Crystal; Symmetry; Case; Theory; Remark; Result
Sn4Ni2Ca3(010); C2/m, monoclinic; 6.8 Å thick film; r²SCAN; doubtful: the cell's symmetry or starting geometry may have kept it from a lower structure; surface energy σ 0.94 J m-2
PbPtHf; -; film with its surfaces parallel to the (110) planes, ≈11 Å thick, Pb → Sn substitution at the outermost Pb sites; SOGGA; -; mean density of states in a window of roughly ±0.2 eV centred on EF 0.544 states/eV per atom